First-principles data

Formula  Space group  Theory  Remark  Average electron effective mass [m₀]
K2CaGe2S4  C2/m  AM05  -  0.37
Al3 Ga1 S1 Se1 Te2  Cm, No. 8  r²SCAN+D3(BJ)  doubtful  0.39
Bi1 Se3 Sn1  R-3, No. 148  HSE06+D3(BJ)  -  0.09
N10 Nb1 Ta5  Amm2, No. 38  HSE06  doubtful  0.66
Mg2 Se4 Te1 Zn3  R3m, No. 160  r2SCAN  -  0.15
RbInS2  I4/mcm  HSE06  -  0.29
Al1 In7 P8  F-43m, No. 216  PBEsol  -  0.07
Zr2Sn3S7Se3  P3m1  HSE06+D3(BJ)  -  0.52
Ge1 P1 Rb1  R3m, No. 160  OFR2  -  0.35
SrBi2S4  R-3m  GAM  -  0.34
Li1 Nb1 Os1 Si1  F-43m, No. 216  MS2  doubtful: the gap is so narrow that the bands may be inverted  0.31
In1 Li1 O4 Zn2  I-42m, No. 121  PBEsol  -  0.21
Al1 Ga1 Te3  Cc, No. 9  LDA  -  0.26
Ca1 Cs1 H4 K1  I4mm, No. 107  mTASK  -  0.91
Ag3 Nb1 S2 Te2  C2, No. 5  r2SCAN  doubtful  0.60
Cu1 K1 S1  Cmcm, No. 63  N12  -  0.20
Zn4HgS5  R3m  mTASK  -  0.28
Br1 I2 P1 Zn3  Pm, No. 6  r²SCAN+SOC  -  0.23
Li1 O4 Sc1 Zn2  I-42m, No. 121  AM05  -  0.41
KGaS<sub>2</sub> (potassium thiogallate)  I4/mcm, No. 140  MS-PBEl  doubtful  0.46
GaAsO<sub>4</sub> (gallium arsenate)  Cmmm, No. 65  TASK  -  0.29
Ba3 O1 S2 Se2 Si1  Cm, No. 8  LDA  doubtful  0.70
Ag2In2TeSe3  C2  r2SCAN  -  0.06
trigonal lithium aluminum selenide  P-3m1  SCAN+rVV10  -  0.36
Al1 In1 Se3 Sr1 Te1  Aem2, No. 39  PBEsol  -  0.24
CaAgTeCl  R-3m  TM  -  0.27
Br5 Cl1 In1 Sr2 Tl1  P1, No. 1  vdW-DF-cx  -  1.28
Hg1 Na2 S2 Se2 Si1  Fmm2, No. 42  HISS+SOC  -  0.23
Hf1 S6 Ti1 Zr1  P312, No. 149  r²SCAN+D3(BJ)  -  0.71
HfGeO4  P21212  AM05  -  0.44
Bi1 S4 Sb3 Te2  Pm, No. 6  optB86b-vdW  -  0.17
Sr5Ca3N4Se  Cm  r²SCAN+D3(BJ)-ATM  -  1.29